Calculated properties

## gaseous Re(NH2), name: amidorhenium
ωB97M-V//ωB97X-D3(BJ) results
Re 6s character of the vertically ionized orbital: 76 %
Re 5d character of the vertically ionized orbital: 22 %
RMS radius of the vertically ionized orbital: 1.8 Å